DFT results

1. (314̄0) 180° domain wall in wurtzite InN, stepped IDB* (a kink each 3½ cells), propagating through movement of those kinks: HSE06 on r2SCAN+rVV10 geometries (remark: not checked against measurements) domain wall energy per unit area 223.9 mJ/m², Ea for one-step motion of the whole domain wall, per unit area 101.5 mJ/m²
2. a free-standing (011) film of 8 cation layers cut from monoclinic (P21/c) HfO2, with 3 × (O replaced by 2 F) on each face per 37 Å² cell: r2SCAN+rVV10 (remark: not checked against measurements; the k-mesh can miss a band edge) energy from the valence band maximum to the vacuum level (average of both surfaces) 9.92 eV, mean electron affinity of the two faces 5.06 eV, calculated electronic band gap (counting any surface states) 4.86 eV